Q: What does DFT (PBEsol) give for rhombohedral Zr2CN (R-3m) (biaxial ε∥ = +1.5%, (0001) plane)?
A: The strain component in the direction normal to (0001) is -0.963 %.

Q: What does DFT (PBE) give for rhombohedral Zn7Se2Te5 (R3m) (biaxial ε∥ = -0.8%, (0001) plane)?
A: The strain component in the direction normal to (0001) is 0.476 %.

Q: What does r2SCAN meta-GGA give for hexagonal HfWN2 (P-6m2) (biaxial ε∥ = +1.5%, (0001) plane)?
A: The strain component in the direction normal to (0001) is -1.261 %.

Task: estimate the DFT (PBE) result for hexagonal MgSc2C2 (P-6m2) (biaxial ε∥ = -0.5%, (0001) plane).
Answer: strain component in the direction normal to (0001) 0.126 %

Q: What does DFT (PBE) give for CsNaCl2 (R-3m) (+3% biaxial strain in the (0001) plane)?
A: The strain component in the direction normal to (0001) is -2.379 %.

Q: What does DFT (PBEsol) give for alpha-quartz SiO2 (P3121) (-3% biaxial strain in the (0001) plane)?
A: The strain component in the direction normal to (0001) is 0.607 %.

Q: What does DFT (PBEsol) give for Ni2Cu3Al2 (R3m) (-2% biaxial strain in the (0001) plane) (remark: doubtful)?
A: The strain component in the direction normal to (0001) is 1.337 %.

Q: What does DFT (PBEsol) give for hexagonal TiHfSi (P6_3/mmc) (biaxial ε∥ = +2.4%, (0001) plane)?
A: The strain component in the direction normal to (0001) is -1.446 %.